Computed values

compound  symmetry  theory  r2SCAN electron mean free path at 300 K [nm]
V2BC  Cmcm  phonons alone in r2SCAN, at 300 K  4.0